Simulation summary

## Ga-Zn-O in the amorphous phase (Ga:Zn at. ratio 5:1), O atom (bonded to 3 Ga; 3.22 Å from the defect) at an O vacancy (charge 0; the missing O was bonded to 3 Ga; nearest metals Ga at 1.2 Å, Ga at 1.7 Å, Ga at 2.6 Å, Ga at 3.1 Å and Ga at 3.1 Å)
r2SCAN results
remark: not checked against measurements; a learned potential made the glass; includes a lasting rearrangement of the glass; with the core hole its sign may differ
initial-state O 1s binding-energy shift (relative to its element's mean in the defect-free film): -0.31 eV
initial-state O 1s binding-energy shift (relative to the same atom without the defect): -0.09 eV

## a-InGaZnO4 model prepared by cooling at 3 K/ps, O atom (bonded to 1 In, 1 Ga and 1 Zn; 3.80 Å from the defect) at interstitial H (charge +1; as a hydroxyl; nearest metals Ga at 2.2 Å, Zn at 2.4 Å, Zn at 2.4 Å, Zn at 2.5 Å and In at 2.7 Å)
r2SCAN results
remark: not checked against measurements; a learned potential made the glass; without the cell's charged background, about 0.2 eV higher per unit of positive charge; with the core hole its sign may differ
initial-state O 1s binding-energy shift (relative to its element's mean in the defect-free film): 0.27 eV
initial-state O 1s binding-energy shift (relative to the same atom without the defect): 0.08 eV

## amorphous mixed oxide of indium, gallium and zinc in the atomic proportions 5:1:3, O atom (bonded to 3 In and 1 Zn; 2.84 Å from the defect) at an O vacancy holding one H (charge -1; as H on metal; the missing O was bonded to 4 In; nearest metals In at 1.7 Å, In at 1.8 Å, In at 2.2 Å, In at 2.4 Å and Zn at 3.2 Å)
r2SCAN results
remark: not checked against measurements; a learned potential made the glass; it may ionize in a larger cell; metals trap two of the electrons, and in HSE06 such forms are almost never as stable as charge +1; without the cell's charged background, about 0.2 eV higher per unit of positive charge; with the core hole its sign may differ
initial-state O 1s binding-energy shift (relative to its element's mean in the defect-free film): 0.13 eV
initial-state O 1s binding-energy shift (relative to the same atom without the defect): 0.03 eV

## amorphous In-Ga-Zn oxide (In:Ga:Zn = 3:2:1), O atom (of a hydroxyl; neighbours Ga at 2.04 Å (which has 5 O), In at 2.23 Å (6 O), In at 2.32 Å (6 O); H at 0.969 Å; 0.97 Å from the defect) at interstitial H (charge -1; as a hydroxyl; nearest metals Ga at 2.5 Å, In at 2.7 Å, In at 2.9 Å, In at 2.9 Å and In at 3.0 Å)
r2SCAN results
remark: not checked against measurements; a learned potential made the glass; it may ionize in a larger cell; metals trap two of the electrons, and in HSE06 such forms are almost never as stable as charge +1; includes a lasting rearrangement of the glass; without the cell's charged background, about 0.2 eV higher per unit of positive charge; with the core hole its sign may differ
initial-state O 1s binding-energy shift (relative to its element's mean in the defect-free film): 1.11 eV
initial-state O 1s binding-energy shift (relative to the same atom without the defect): 1.58 eV

## In-Ga-O in the amorphous phase (In:Ga at. ratio 1:1), O atom (bonded to 2 In and 1 Ga; 2.68 Å from the defect) at an O vacancy holding one H (charge -1; as H on metal; the missing O was bonded to 1 In and 2 Ga; nearest metals Ga at 1.7 Å, In at 2.0 Å, Ga at 3.0 Å, Ga at 3.5 Å and Ga at 3.5 Å)
r2SCAN results
remark: not checked against measurements; a learned potential made the glass; it may ionize in a larger cell; metals trap two of the electrons, and in HSE06 such forms are almost never as stable as charge +1; includes a lasting rearrangement of the glass; without the cell's charged background, about 0.2 eV higher per unit of positive charge; with the core hole its sign may differ
initial-state O 1s binding-energy shift (relative to its element's mean in the defect-free film): 0.32 eV
initial-state O 1s binding-energy shift (relative to the same atom without the defect): 0.31 eV

## amorphous mixed oxide of indium, gallium and zinc in the atomic proportions 1:2:1, O atom (bonded to 2 In and 1 Ga; 2.33 Å from the defect) at interstitial H (charge -1; as a hydroxyl; nearest metals Ga at 2.4 Å, Ga at 2.4 Å, In at 2.8 Å, Ga at 2.9 Å and Ga at 3.0 Å)
r2SCAN results
remark: not checked against measurements; a learned potential made the glass; it may ionize in a larger cell; metals trap two of the electrons, and in HSE06 such forms are almost never as stable as charge +1; includes a lasting rearrangement of the glass; without the cell's charged background, about 0.2 eV higher per unit of positive charge; with the core hole its sign may differ
initial-state O 1s binding-energy shift (relative to its element's mean in the defect-free film): -0.43 eV
initial-state O 1s binding-energy shift (relative to the same atom without the defect): -0.20 eV

## amorphous mixed oxide of indium, gallium and zinc in the atomic proportions 1:3:6, O atom (bonded to 1 In, 1 Ga and 1 Zn; 2.32 Å from the defect) at interstitial H (charge -1; as H on metal; nearest metals Zn at 1.7 Å, Zn at 1.7 Å, Ga at 2.9 Å, Zn at 3.1 Å and Ga at 3.4 Å)
r2SCAN results
remark: not checked against measurements; a learned potential made the glass; usually not the lowest form at this charge; without the cell's charged background, about 0.2 eV higher per unit of positive charge; with the core hole its sign may differ
initial-state O 1s binding-energy shift (relative to its element's mean in the defect-free film): -0.52 eV
initial-state O 1s binding-energy shift (relative to the same atom without the defect): -0.15 eV

## In-Zn-O in the amorphous phase (In:Zn at. ratio 2:1), O atom (bonded to 1 In and 2 Zn; 2.08 Å from the defect) at an O vacancy (charge 0; the missing O was bonded to 2 In and 1 Zn; nearest metals In at 1.5 Å, In at 1.9 Å, Zn at 2.1 Å, Zn at 3.6 Å and In at 3.6 Å)
r2SCAN results
remark: not checked against measurements; a learned potential made the glass; includes a lasting rearrangement of the glass; with the core hole its sign may differ
initial-state O 1s binding-energy shift (relative to its element's mean in the defect-free film): -0.29 eV
initial-state O 1s binding-energy shift (relative to the same atom without the defect): -0.03 eV

## amorphous mixed oxide of indium, gallium and zinc in the atomic proportions 1:1:2, O atom (bonded to 1 In, 1 Ga and 1 Zn; 3.14 Å from the defect) at interstitial H (charge +1; as a hydroxyl; nearest metals Ga at 2.5 Å, In at 2.7 Å, Zn at 2.7 Å, Zn at 2.7 Å and Zn at 2.9 Å)
r2SCAN results
remark: not checked against measurements; a learned potential made the glass; without the cell's charged background, about 0.2 eV higher per unit of positive charge; with the core hole its sign may differ
initial-state O 1s binding-energy shift (relative to its element's mean in the defect-free film): 0.21 eV
initial-state O 1s binding-energy shift (relative to the same atom without the defect): 0.12 eV

## In-Ga-O in the amorphous phase (In:Ga at. ratio 3:1), O atom (neighbours In at 2.14 Å (which has 4 O), In at 2.21 Å (6 O), In at 2.27 Å (5 O), In at 2.27 Å (6 O); 2.16 Å from the defect) at an O vacancy (charge +2; the missing O was bonded to 3 In and 1 Ga; nearest metals In at 2.1 Å, In at 2.2 Å, In at 2.6 Å, Ga at 2.6 Å and In at 3.6 Å)
r2SCAN results
remark: not checked against measurements; a learned potential made the glass; without the cell's charged background, about 0.2 eV higher per unit of positive charge; with the core hole its sign may differ
initial-state O 1s binding-energy shift (relative to its element's mean in the defect-free film): 0.74 eV
initial-state O 1s binding-energy shift (relative to the same atom without the defect): 0.58 eV

## amorphous In-Ga-Zn oxide (In:Ga:Zn = 4:1:1), O atom (bonded to 1 In and 2 Zn; 3.32 Å from the defect) at interstitial H (charge +1; as a hydroxyl; nearest metals Ga at 2.7 Å, Ga at 2.7 Å, In at 2.8 Å, In at 2.8 Å and In at 3.0 Å)
r2SCAN results
remark: not checked against measurements; a learned potential made the glass; without the cell's charged background, about 0.2 eV higher per unit of positive charge; with the core hole its sign may differ
initial-state O 1s binding-energy shift (relative to its element's mean in the defect-free film): -0.40 eV
initial-state O 1s binding-energy shift (relative to the same atom without the defect): 0.25 eV

## In-Zn-O in the amorphous phase (In:Zn at. ratio 1:3), interstitial H (charge +1)
r2SCAN results
remark: not checked against measurements; a learned potential made the glass; without the cell's charged background, about 0.2 eV higher per unit of positive charge; with the core hole its sign may differ; some sites include a lasting rearrangement of the glass
initial-state O 1s binding-energy shift (averaged over the O other than a hydroxyl's within 4 Å of the defect, relative to the same atoms without it, mean over 31 sites): 0.08 eV
initial-state O 1s binding-energy shift (averaged over the O other than a hydroxyl's within 4 Å of the defect, relative to the same atoms without it, lowest of 31 sites): -0.11 eV
initial-state O 1s binding-energy shift (averaged over the O other than a hydroxyl's within 4 Å of the defect, relative to the same atoms without it, highest of 31 sites): 0.21 eV

## amorphous mixed oxide of indium, gallium and zinc in the atomic proportions 2:1:1, O atom (bonded to 1 In and 2 Ga; 2.60 Å from the defect) at an O vacancy with one H 3.7 Å away (charge -1; as H on metal; the missing O was bonded to 1 In, 1 Ga and 1 Zn; the metals nearest to the vacant site are In at 2.2 Å, In at 2.6 Å, Ga at 3.3 Å, Zn at 3.6 Å and Ga at 3.8 Å)
r2SCAN results
remark: not checked against measurements; a learned potential made the glass; it may ionize in a larger cell; metals trap two of the electrons, and in HSE06 such forms are almost never as stable as charge +1; includes a lasting rearrangement of the glass; without the cell's charged background, about 0.2 eV higher per unit of positive charge; with the core hole its sign may differ
initial-state O 1s binding-energy shift (relative to its element's mean in the defect-free film): -0.37 eV
initial-state O 1s binding-energy shift (relative to the same atom without the defect): -0.67 eV

## amorphous mixed oxide of indium, gallium and zinc in the atomic proportions 1:3:2, O atom (bonded to 1 In and 2 Ga; 3.48 Å from the defect) at an O vacancy holding one H (charge +1; as H on metal; the missing O was bonded to 3 Ga; nearest metals Ga at 1.8 Å, Ga at 1.8 Å, Ga at 3.3 Å, Ga at 3.4 Å and Ga at 3.4 Å)
r2SCAN results
remark: not checked against measurements; a learned potential made the glass; without the cell's charged background, about 0.2 eV higher per unit of positive charge; with the core hole its sign may differ
initial-state O 1s binding-energy shift (relative to its element's mean in the defect-free film): -0.20 eV
initial-state O 1s binding-energy shift (relative to the same atom without the defect): -0.25 eV

## amorphous In-Ga-Zn oxide (In:Ga:Zn = 1:1:4), O atom (bonded to 4 Zn; 3.71 Å from the defect) at an O vacancy holding one H (charge -1; as H on metal; the missing O was bonded to 1 Ga and 2 Zn; nearest metals Ga at 1.6 Å, Zn at 1.7 Å, Zn at 2.3 Å, Zn at 3.1 Å and Zn at 3.2 Å)
r2SCAN results
remark: not checked against measurements; a learned potential made the glass; metals trap two of the electrons, and in HSE06 such forms are almost never as stable as charge +1; without the cell's charged background, about 0.2 eV higher per unit of positive charge; with the core hole its sign may differ
initial-state O 1s binding-energy shift (relative to its element's mean in the defect-free film): 0.17 eV
initial-state O 1s binding-energy shift (relative to the same atom without the defect): -0.04 eV

## amorphous In-Ga oxide (In:Ga = 1:5), O atom (bonded to 1 In and 2 Ga; 3.03 Å from the defect) at an O vacancy holding one H (charge +1; as H on metal; the missing O was bonded to 1 In and 2 Ga; nearest metals Ga at 1.8 Å, In at 2.3 Å, Ga at 3.0 Å, Ga at 3.6 Å and Ga at 3.7 Å)
r2SCAN results
remark: not checked against measurements; a learned potential made the glass; includes a lasting rearrangement of the glass; without the cell's charged background, about 0.2 eV higher per unit of positive charge; with the core hole its sign may differ
initial-state O 1s binding-energy shift (relative to its element's mean in the defect-free film): 0.17 eV
initial-state O 1s binding-energy shift (relative to the same atom without the defect): 0.03 eV

## Ga-Zn-O in the amorphous phase (Ga:Zn at. ratio 1:2), O atom (bonded to 1 Ga and 3 Zn; to 2 Ga and 2 Zn without the defect; 1.87 Å from the defect) at an O vacancy (charge +2; the missing O was bonded to 4 Zn; nearest metals Zn at 1.9 Å, Zn at 2.1 Å, Zn at 2.4 Å, Zn at 3.0 Å and Zn at 3.3 Å)
r2SCAN results
remark: not checked against measurements; a learned potential made the glass; without the cell's charged background, about 0.2 eV higher per unit of positive charge; with the core hole its sign may differ
initial-state O 1s binding-energy shift (relative to its element's mean in the defect-free film): 0.40 eV
initial-state O 1s binding-energy shift (relative to the same atom without the defect): 0.38 eV

## amorphous mixed oxide of indium, gallium and zinc in the atomic proportions 1:4:1, O atom (bonded to 3 Ga; 3.46 Å from the defect) at an O vacancy holding two H (charge +2; as one H on metal and a hydroxyl; the missing O was bonded to 2 Ga and 1 Zn; nearest metals Ga at 1.8 Å, Ga at 1.9 Å, Zn at 2.6 Å, Ga at 2.9 Å and Ga at 3.7 Å)
r2SCAN results
remark: not checked against measurements; a learned potential made the glass; without the cell's charged background, about 0.2 eV higher per unit of positive charge; with the core hole its sign may differ
initial-state O 1s binding-energy shift (relative to its element's mean in the defect-free film): 0.59 eV
initial-state O 1s binding-energy shift (relative to the same atom without the defect): 0.03 eV

## In-Ga-O in the amorphous phase (In:Ga at. ratio 2:1), O atom (bonded to 2 In and 1 Ga; 3.09 Å from the defect) at interstitial H (charge -1; as H on metal; nearest metals In at 1.8 Å, In at 2.3 Å, Ga at 2.5 Å, In at 3.2 Å and Ga at 3.5 Å)
r2SCAN results
remark: not checked against measurements; a learned potential made the glass; usually not the lowest form at this charge; without the cell's charged background, about 0.2 eV higher per unit of positive charge; with the core hole its sign may differ
initial-state O 1s binding-energy shift (relative to its element's mean in the defect-free film): -0.43 eV
initial-state O 1s binding-energy shift (relative to the same atom without the defect): 0.02 eV

## In-Zn-O in the amorphous phase (In:Zn at. ratio 5:1), O atom (bonded to 4 In; 2.97 Å from the defect) at an O vacancy holding one H (charge +1; as H on metal; the missing O was bonded to 3 In; nearest metals In at 1.9 Å, In at 2.0 Å, In at 2.1 Å, In at 3.6 Å and In at 3.7 Å)
r2SCAN results
remark: not checked against measurements; a learned potential made the glass; without the cell's charged background, about 0.2 eV higher per unit of positive charge; with the core hole its sign may differ
initial-state O 1s binding-energy shift (relative to its element's mean in the defect-free film): 0.26 eV
initial-state O 1s binding-energy shift (relative to the same atom without the defect): 0.17 eV

## Ga-Zn-O in the amorphous phase (Ga:Zn at. ratio 1:1), O atom (bonded to 3 Ga; 3.59 Å from the defect) at interstitial H (charge -1; as H on metal; nearest metals Zn at 1.6 Å, Zn at 1.8 Å, Ga at 3.1 Å, Ga at 3.1 Å and Zn at 3.3 Å)
r2SCAN results
remark: not checked against measurements; a learned potential made the glass; usually not the lowest form at this charge; without the cell's charged background, about 0.2 eV higher per unit of positive charge; with the core hole its sign may differ
initial-state O 1s binding-energy shift (relative to its element's mean in the defect-free film): 0.27 eV
initial-state O 1s binding-energy shift (relative to the same atom without the defect): 0.12 eV

## In-Zn-O in the amorphous phase (In:Zn at. ratio 1:2), O atom (bonded to 2 In and 2 Zn; 3.92 Å from the defect) at interstitial H (charge +1; as a hydroxyl; nearest metals Zn at 2.2 Å, Zn at 2.5 Å, In at 2.6 Å, In at 2.6 Å and In at 2.8 Å)
r2SCAN results
remark: not checked against measurements; a learned potential made the glass; without the cell's charged background, about 0.2 eV higher per unit of positive charge; with the core hole its sign may differ
initial-state O 1s binding-energy shift (relative to its element's mean in the defect-free film): -0.04 eV
initial-state O 1s binding-energy shift (relative to the same atom without the defect): 0.11 eV

## amorphous mixed oxide of indium, gallium and zinc in the atomic proportions 2:3:1, O atom (bonded to 2 In and 1 Ga; 3.22 Å from the defect) at an O vacancy holding one H (charge -1; as H on metal; the missing O was bonded to 1 In, 1 Ga and 2 Zn; nearest metals Zn at 1.8 Å, Zn at 1.9 Å, Ga at 2.1 Å, In at 2.4 Å and In at 3.4 Å)
r2SCAN results
remark: not checked against measurements; a learned potential made the glass; metals trap two of the electrons, and in HSE06 such forms are almost never as stable as charge +1; without the cell's charged background, about 0.2 eV higher per unit of positive charge; with the core hole its sign may differ
initial-state O 1s binding-energy shift (relative to its element's mean in the defect-free film): -0.04 eV
initial-state O 1s binding-energy shift (relative to the same atom without the defect): 0.10 eV

## amorphous mixed oxide of indium, gallium and zinc in the atomic proportions 3:1:1, O atom (neighbours Zn at 1.89 Å (which has 4 O), In at 2.19 Å (6 O), In at 2.21 Å (5 O), In at 2.27 Å (5 O); 3.0 Å from the defect) at an O vacancy (charge 0; the missing O was bonded to 3 In and 1 Zn; nearest metals In at 2.0 Å, In at 2.1 Å, Zn at 2.5 Å, In at 2.7 Å and Zn at 2.9 Å)
r2SCAN results
remark: not checked against measurements; a learned potential made the glass; it may ionize in a larger cell; with the core hole its sign may differ
initial-state O 1s binding-energy shift (relative to its element's mean in the defect-free film): 0.22 eV
initial-state O 1s binding-energy shift (relative to the same atom without the defect): -0.31 eV

## In-Zn-O in the amorphous phase (In:Zn at. ratio 1:5), O atom (bonded to 2 In and 2 Zn; 3.81 Å from the defect) at an O vacancy holding one H (charge +1; as H on metal; the missing O was bonded to 1 In and 3 Zn; nearest metals Zn at 2.1 Å, Zn at 2.2 Å, Zn at 2.4 Å, In at 2.4 Å and Zn at 3.1 Å)
r2SCAN results
remark: not checked against measurements; a learned potential made the glass; without the cell's charged background, about 0.2 eV higher per unit of positive charge; with the core hole its sign may differ
initial-state O 1s binding-energy shift (relative to its element's mean in the defect-free film): 0.39 eV
initial-state O 1s binding-energy shift (relative to the same atom without the defect): 0.17 eV

## amorphous In2O3, O atom (bonded to 3 In; 3.15 Å from the defect) at interstitial H (charge -1; as a hydroxyl; nearest metals In at 2.6 Å, In at 2.7 Å, In at 2.8 Å, In at 2.8 Å and In at 2.9 Å)
r2SCAN results
remark: not checked against measurements; a learned potential made the glass; metals trap two of the electrons, and in HSE06 such forms are almost never as stable as charge +1; includes a lasting rearrangement of the glass; without the cell's charged background, about 0.2 eV higher per unit of positive charge; with the core hole its sign may differ
initial-state O 1s binding-energy shift (relative to its element's mean in the defect-free film): -0.17 eV
initial-state O 1s binding-energy shift (relative to the same atom without the defect): 0.11 eV

## Ga-Zn-O in the amorphous phase (Ga:Zn at. ratio 1:5), O atom (bonded to 1 Ga and 3 Zn; 2.90 Å from the defect) at an O vacancy (charge +2; the missing O was bonded to 2 Ga and 1 Zn; nearest metals Ga at 1.9 Å, Zn at 2.2 Å, Zn at 3.3 Å, Zn at 3.5 Å and Zn at 3.5 Å)
r2SCAN results
remark: not checked against measurements; a learned potential made the glass; includes a lasting rearrangement of the glass; without the cell's charged background, about 0.2 eV higher per unit of positive charge; with the core hole its sign may differ
initial-state O 1s binding-energy shift (relative to its element's mean in the defect-free film): 0.67 eV
initial-state O 1s binding-energy shift (relative to the same atom without the defect): 0.42 eV

## amorphous In-Ga-Zn oxide (In:Ga:Zn = 2:1:3), O atom (bonded to 1 In and 3 Zn; 3.02 Å from the defect) at interstitial H (charge -1; as a hydroxyl; nearest metals Zn at 2.2 Å, In at 2.4 Å, In at 2.6 Å, Zn at 2.7 Å and Zn at 2.8 Å)
r2SCAN results
remark: not checked against measurements; a learned potential made the glass; it may ionize in a larger cell; metals trap two of the electrons, and in HSE06 such forms are almost never as stable as charge +1; without the cell's charged background, about 0.2 eV higher per unit of positive charge; with the core hole its sign may differ
initial-state O 1s binding-energy shift (relative to its element's mean in the defect-free film): -0.20 eV
initial-state O 1s binding-energy shift (relative to the same atom without the defect): -0.10 eV

## amorphous In-Ga oxide (In:Ga = 1:2), O atom (bonded to 3 In and 1 Ga; 3.45 Å from the defect) at interstitial H (charge -1; as a hydroxyl; nearest metals Ga at 2.4 Å, In at 2.8 Å, Ga at 2.9 Å, Ga at 3.1 Å and Ga at 3.4 Å)
r2SCAN results
remark: not checked against measurements; a learned potential made the glass; metals trap two of the electrons, and in HSE06 such forms are almost never as stable as charge +1; without the cell's charged background, about 0.2 eV higher per unit of positive charge; with the core hole its sign may differ
initial-state O 1s binding-energy shift (relative to its element's mean in the defect-free film): 0.24 eV
initial-state O 1s binding-energy shift (relative to the same atom without the defect): 0.12 eV

## amorphous mixed oxide of indium, gallium and zinc in the atomic proportions 2:1:2, O atom (neighbours Ga at 1.81 Å (which has 4 O), Ga at 1.83 Å (4 O), Zn at 1.93 Å (4 O); 2.66 Å from the defect) at interstitial H (charge -1; as H on metal; nearest metals In at 1.8 Å, In at 2.2 Å, Ga at 2.7 Å, Zn at 2.8 Å and Ga at 2.9 Å)
r2SCAN results
remark: not checked against measurements; a learned potential made the glass; usually not the lowest form at this charge; without the cell's charged background, about 0.2 eV higher per unit of positive charge; with the core hole its sign may differ
initial-state O 1s binding-energy shift (relative to its element's mean in the defect-free film): -0.14 eV
initial-state O 1s binding-energy shift (relative to the same atom without the defect): -0.55 eV

## amorphous mixed oxide of indium, gallium and zinc in the atomic proportions 3:1:2, O atom (bonded to 1 In, 1 Ga and 2 Zn; to 1 In and 3 Zn without the defect; 2.79 Å from the defect) at interstitial H (charge +1; as a hydroxyl; nearest metals Ga at 2.3 Å, In at 2.7 Å, In at 2.7 Å, In at 2.9 Å and In at 2.9 Å)
r2SCAN results
remark: not checked against measurements; a learned potential made the glass; includes a lasting rearrangement of the glass; without the cell's charged background, about 0.2 eV higher per unit of positive charge; with the core hole its sign may differ
initial-state O 1s binding-energy shift (relative to its element's mean in the defect-free film): -0.07 eV
initial-state O 1s binding-energy shift (relative to the same atom without the defect): 0.46 eV

## amorphous mixed oxide of indium, gallium and zinc in the atomic proportions 10:1:1, O atom (bonded to 4 In; to 3 In and 1 Ga without the defect; 3.39 Å from the defect) at an O vacancy with one H 2.5 Å away (charge -1; as H on metal; the missing O was bonded to 3 In and 1 Ga; the metals nearest to the vacant site are Ga at 1.6 Å, In at 2.1 Å, In at 2.2 Å, In at 2.4 Å and In at 3.6 Å)
r2SCAN results
remark: not checked against measurements; a learned potential made the glass; the structure isn't a minimum in HSE06; metals trap two of the electrons, and in HSE06 such forms are almost never as stable as charge +1; without the cell's charged background, about 0.2 eV higher per unit of positive charge; with the core hole its sign may differ
initial-state O 1s binding-energy shift (relative to its element's mean in the defect-free film): -0.22 eV
initial-state O 1s binding-energy shift (relative to the same atom without the defect): -0.40 eV